Calculated properties

PBE0-D3(BJ) on r²SCAN+rVV10 geometries predicts that the reaction Ge-Ge + H2 → Ge-H + H-Ge of one molecule with one Ge-Ge bond in amorphous GeSe (at one 2.5 Å bond picked for a low product, with the attacked Ge bonded to 3 Se and 1 Ge, and the leaving Ge to 4 Ge at angles of 82°, 107° and 112° to the bond) (remark: a learned potential made the glass) has a theoretical gap of the cell at Γ (before the molecule comes) of 1.97 eV, a theoretical gap of the cell at Γ (with the molecule beside it, before it reacts) of 1.98 eV, a theoretical gap of the cell at Γ (at the transition state) of 1.97 eV and a theoretical gap of the cell at Γ (in the product) of 2.09 eV.

harmonic transition-state theory on RPBE//rev-vdW-DF2 gives SiClF3* dissociation to SiClF2* + F* on the CoSi2(110) surface exposing both Co and Si (remark: DFT didn't follow the whole path; the reactant is unbound in this method, so this means little) a log10 of the forward rate constant in s⁻¹ (200 °C) of -1.7, a log10 of the forward rate constant in s⁻¹ (300 °C) of 0.6 and a log10 of the forward rate constant in s⁻¹ (400 °C) of 2.2.

r²SCAN on HSE06 geometries predicts that Ga on In's site next to interstitial F in bixbyite In2O3 (Ia-3) (charge 0, spin 1/2, on the In site with 6 O at a mean 2.18 Å, about C1 symmetry, nucleus: In with 6 O at 2.13 to 2.24 Å, 3.47 Å from the atom with the most spin) has a quadrupole coupling eQVzz/h of ¹¹⁵In of -107 MHz and a net spin on the atom (in its Voronoi cell) of -0.002 electrons.

ωB97M-V//r²SCAN+rVV10 gives the ligand transfer F* + Zn(CH3)2 → CH3* + ZnF(CH3), which hands CH3 to a top Al atom (originally bonded to 2 O and 2 F) on am-Al2O3 with 7.2 F per nm² of surface (1.11 nm² supercell) (remark: r2SCAN+rVV10 missed its lab check on barriers; one patch of a glass that a learned potential made; the surface is metastable, as it has a lower form) an activation barrier (from the adsorbed state) of 0.53 eV, a transition-state energy (relative to the separated reactants) of -0.10 eV and a reverse barrier (from the adsorbed products) of 0.92 eV.